DFT results

Compound & Symmetry & Case & Functional & Remark & Result \\
\hline
zincite (ZnO) & - & As_O, spin magnetic moments of 0 and 1 μB in charge states +3 and +2, respectively & HISS & it has rearranged away from the named sites; the same atoms are lower as another defect; a lower electronic state was found; one charge is never the lowest (negative U); one vibration describes it poorly; such values missed their lab check & HR factor, q = +3, starting at the q = +2 geometry 63; effective mode energy in charge state +3, one-dimensional +3/+2 configuration coordinate 31 meV; effective mode energy in charge state +2, one-dimensional +3/+2 configuration coordinate 23 meV \\
aqueous oxidation of the Si-Sb bond of SiH2(OH)-SbH2 (a cluster model of antimony-doped silicon) by H2O2 with NH3 & - & explicit solvation +3 H2O, 1 M etchant, components pre-bound, alternative to the lowest path located, stepwise oxidation & ωB97M-V/SMD//B3LYP-D4 & this method missed its lab check & maximum Gibbs energy rise from the reactants or any minimum to a later transition state at 25 °C 56.4 kJ mol⁻¹ \\
monoclinic HfO2 & P2_1/c, #14 & Lu_Hf–C_O center, charge +2, spin 1/2, on the O site with 3 Hf at a mean 2.08 Å, about C1 symmetry, nucleus: Hf with 6 O at 2.06 to 2.22 Å and 1 C at 2.30 Å, 2.3 Å from the atom with the most spin & HSE06 & - & Voronoi atomic spin population ρ 0.097 electrons; spin-up minus spin-down s occupation in the atom's PAW sphere 0.001 electrons; p-projected spin magnetization within the atom's PAW sphere 0.006 electrons; atomic d spin population ρ_d (PAW sphere) 0.082 electrons \\
zinc-blende Si0.5Ge0.5 & - & Ag_Si, an ordered alloy, charge -1, spin 1, about C3v symmetry, nucleus: Si with 4 Ge at 2.40 Å, 7.84 Å from the atom with the most spin, mean of 6 alike & HSE06 & the ground state is unsure; the isotropic part lacks core polarization & isotropic HFCC of ²⁹Si -5.06 MHz; b(²⁹Si) (A∥ = a + 2b) -1.16 MHz \\